{"formula": "loss of a C atom from CCHC(C)CHC* to the Ru(101̄1) surface, leaving CCHCCHC* + C*", "xc": "RPBE//rev-vdW-DF2", "remark": "not checked against measurements", "ΔE of reaction with adsorbates at infinite separation [eV]": -0.10}
{"formula": "NH* + O* → OH* + N* on Mo(110)", "xc": "rev-vdW-DF2", "remark": "not checked against measurements", "ΔE of reaction with adsorbates at infinite separation [eV]": 0.92}